Computed values

Task: estimate the DFT (PBE) result for LiBaAs [P-6m2] (+2.4% biaxial strain in the (0001) plane, other dimensions held).
Answer: average nearest-neighbor distance 2.975 angstrom, smallest first-neighbour distance of barium 3.546 angstrom and longest Ba bond length in the first coordination shell 3.546 angstrom

Task: estimate the DFT (r2SCAN) result for Ru4Pt2NiAl7 [P4mm, #99] (under 12 GPa).
Answer: cell parameter a 2.968 angstrom, c-axis length 20.13 angstrom, density 9.757 g/cm³, average nearest-neighbor distance 2.512 angstrom, smallest first-neighbour distance of ruthenium 2.486 angstrom and longest Ru bond length in the first coordination shell 2.968 angstrom